We ran r2SCAN on Al3BO6 in P-1 and found that its theoretical density is 3.80 g/cc, its energy above the lowest-energy combination of other phases is 138 meV/atom and its cohesive energy (E_coh) is 6.41 eV atom⁻¹.

When Ba3Sc2P4 in C2/c is calculated with r2SCAN, the theoretical density is 3.72 g/cc, the energy above the lowest-energy combination of other phases is 46 meV/atom and the cohesive energy (E_coh) is 4.49 eV atom⁻¹.